Computed values

We ran r2SCAN+rVV10 on the reaction O-H* + Co(acac)2 → O-Co(acac)* + Hacac (first ligand exchange) on α-cristobalite SiO2(101) with single silanols (one OH per surface Si) at 4.9 per nm² (periodic surface cell, 1.63 nm²) and found that its d(H–O) at the TS (bond formed) is 1.09 Å, its d(Co–O) at the TS (bond formed) is 1.98 Å, its d(O–H) at the TS (bond cleaved) is 1.32 Å, its TS bond length of the shorter of the two Co–O bonds that are cleaved is 2.02 Å, its R(Co-O) in the transition-state geometry, longer of the two bonds broken is 2.81 Å and its lower bound on the imaginary frequency of the transition state is 40 cm⁻¹.